Formula & Space group & Case & Functional & Remark & Result \\
\hline
CW & P6̄m2, no. 187 & Ni diffusion via vacancies, substitutional on the W site, paired with V_W & optB86b-vdW on r²SCAN geometries & not checked against measurements; activation energies built on it missed their lab check & Em in the (001) plane 3.43 eV; upper-bound activation energy for migration in three dimensions 4.15 eV; highest saddle-point energy for solute jumps, relative to the most stable solute–vacancy pair 2.13 eV \\
MoP & P-6m2 & Cu migration by the interstitial mechanism & PBEsol on r²SCAN geometries & not checked against measurements & energy barrier for migration parallel to [001] 2.02 eV; 3D migration barrier 2.56 eV; formation energy of the highest transition state for Cu migration, referenced to bulk Cu 5.29 eV \\
GaN & - & migration of the Cl interstitial, path: the lowest for long-range travel within one plane, charge -1 & HSE06 hybrid DFT & not checked against measurements & migration barrier 1.20 eV \\
atomic aluminum adsorbed on the Al-terminated (001) surface of AuAl in the P21/m structure & - & ideal surface cut, minimum-energy termination, setting with β = 92° & r2SCAN meta-GGA & this method missed its lab check on pure metals' adatoms; its lowest form is Al on Au's site plus Au adatom; may include the magnetism of the slab's underside; this ideal face wouldn't be stable in equilibrium & Em∥, migration barrier in the [010] direction 0.31 eV; energy difference ΔE (saddle point minus unreconstructed defect) for the [010] migration path 0.30 eV; migration energy Em for motion across [010] 0.64 eV; E‡ for migration at right angles to [010], relative to the unreconstructed defect configuration 0.63 eV \\
NiSi & Pnma, no. 62 & Si_Ni-V_Ni pair & r2SCAN meta-GGA & this method missed its lab check on diffusion in compounds; a lower path may exist & a-axis diffusion barrier 2.34 eV; Qa (E_f + Em), stoichiometric crystal at 300 °C 5.86 eV; diffusion barrier along [100] with the lowest metastable state along the pathway as the energy zero 2.24 eV; b-axis migration barrier 2.04 eV; b-axis diffusion activation energy, E_f + Em, stoichiometric crystal at 300 °C 5.56 eV; migration energy along b, referenced to the lowest-energy metastable state on the migration path 1.94 eV \\
adsorbed Ir atom on fcc-Ir(111) & - & ideal bulk termination & RPBE & the same calculation in r2SCAN missed its lab check & migration barrier 0.36 eV; activation energy of diffusion, formation plus migration 1.98 eV \\
rutile O₂Sn & P4₂/mnm, no. 136 & migration of the H interstitial, path: the lowest for long-range travel along one line, charge +1 & GGA-PBEsol & not checked against measurements & migration barrier 0.61 eV; migration volume (positive if pressure raises the barrier) -0.4 Å^3; dE_m/dε for in-plane biaxial strain, (001) plane (ε > 0 in tension) -1 meV/%; lowest (signed) strain coefficient of the migration energy among orientations, under uniaxial tension along [100] -17 meV/%; max. dE_m/dε over orientations (uniaxial stress ∥ [100], tensile ε > 0) 17 meV/% \\
W & Im3̄m, no. 229 & W vacancy migration, diffusion of the material's own atoms & PBEsol on r²SCAN geometries & not checked against measurements & 3D migration barrier 1.77 eV \\